DFT results

Q: What does DFT-PBEsol give for the (11-20) surface of In2AlAsSb2 [P3m1] (9.0 Å film)?
A: The ionization energy is 4.71 eV.

Task: estimate the hybrid DFT (HSE06) result for the point defect Te_S (site 2 of 3) in a sheet of Ge2S3Se (1 in every 18 substituted) (remark: doubtful).
Answer: ionization energy 6.45 eV

Q: What does DFT-PBEsol give for the (100) face of insoluble anhydrite (calcium sulfate) (10.5 Å slab)?
A: The ionization energy is 7.45 eV.

Task: estimate the DFT-PBE result for the (11-20) face of GaAl3N3P [P3m1, no. 156] (8.2 Å slab).
Answer: ionization energy 4.57 eV

Q: What does PBE+D3(BJ) give for a nanosheet of BiAsSeTe2 [R3m, no. 160] (1-layer)?
A: The ionization energy is 5.13 eV.

Task: estimate the SCAN result for the (110) face of chalcopyrite lithium indium telluride (11.5 Å slab).
Answer: ionization energy 5.86 eV

Task: estimate the SCAN result for the (11-20) face of Al2BAs3 [P3m1, no. 156] (7.7 Å slab).
Answer: ionization energy 5.42 eV

Task: estimate the DFT (r2SCAN) result for the (11-20) face of Li2ClI [R-3m, no. 166] (10.0 Å slab).
Answer: ionization energy 6.05 eV

Q: What does PBEsol+D3(BJ) give for a sheet of Sb2Te3 [R-3m] (2 layers)?
A: The ionization energy is 4.59 eV.

Task: estimate the rVV10 result for a nanosheet of CdCl2-type cobalt chloride (number of layers: 4).
Answer: ionization energy 6.59 eV

Q: What does DFT-PBEsol give for the (110) face of Pb2SSe [P4/mmm, no. 123] (9.0 Å slab)?
A: The ionization energy is 4.36 eV.

Q: What does LAK give for the (001) face of B1 lithium chloride (15.4 Å slab)?
A: The ionization energy is 7.54 eV.

Q: What does DFT (LDA) give for a (11-20) film of MgSiAs2 (about 10 Å thick (on the ordered crystal's own axes))?
A: The ionization energy is 4.91 eV.

Task: estimate the RPBE result for the (100) face of InGaN2 [Pmn2_1, no. 31] (8.4 Å slab).
Answer: ionization energy 5.15 eV

Q: What does revPBE+D3(BJ) give for the (010) surface of MgZnO2 [Pmc21] (17.0 Å film)?
A: The ionization energy is 5.86 eV.

Q: What does DFT-PBE give for the (110) face of gallium antimonide-I (8.6 Å slab)?
A: The ionization energy is 4.39 eV.
When the (110) surface of GaSb (F-43m) is measured, the ionisation energy is 4.76 eV (single crystal, (110) face, photoelectric threshold).

Task: estimate the DFT-PBE result for the (11-20) surface of CdZnNF [P3m1] (6.8 Å film).
Answer: ionization energy 4.89 eV

Task: estimate the DFT-PBEsol result for a nanosheet of α-platinum dioxide [P-3m1, no. 164] (number of layers: 4).
Answer: ionization energy 7.13 eV

Q: What does hybrid DFT (HSE06) give for a nanosheet of HfZrS4 [C2/m, no. 12] (number of layers: 2)?
A: The ionization energy is 6.90 eV.

Task: estimate the HSEsol result for a nanosheet of PbSe (lead selenide) [Cmcm, no. 63] (number of layers: 2).
Answer: ionization energy 4.88 eV

Q: What does AM05 give for the (100) face of stishovite (silica) [P4_2/mnm, no. 136] (6.3 Å slab)?
A: The ionization energy is 8.66 eV.
Experiment gives SiO2 (amorphous) an ionisation energy of 9.4 eV.

Q: What does hybrid DFT (HSE06) give for the (010) face of Ge5SSe2Te2 [Cm, no. 8] (6.0 Å slab) (remark: doubtful: the cell's symmetry or starting geometry may have kept it from a lower structure)?
A: The ionization energy is 5.01 eV.

Task: estimate the DFT (LDA) result for the (001) face of wolframite-type scandium tantalate (5.1 Å slab).
Answer: ionization energy 7.11 eV

Q: What does r²SCAN+D3(BJ) give for a nanosheet of 2H beta-gallium selenide (number of layers: 3)?
A: The ionization energy is 5.59 eV.
Measurements on GaSe (phase not stated) find an ionisation energy of 5.4 eV.